formula; symmetry; theory; result
orthorhombic NbMnCo; Imma, #74; DFT (r2SCAN); "Nb 4d electron count per atom (filled states) 4.4; occupied Nb 4d band centre relative to EF -2.27 eV; Mn 3d electron count per atom (filled states) 5.7; occupied Mn 3d band centre relative to EF -2.77 eV; Co 3d electron count per atom (filled states) 7.8; occupied Co 3d band centre relative to EF -2.11 eV"
hexagonal Zr3Ti2Sn3; P63/mcm, #193; DFT (r2SCAN); "Sn 5p electron count per atom (filled states) 3.1; occupied Sn 5p band centre relative to EF -2.88 eV"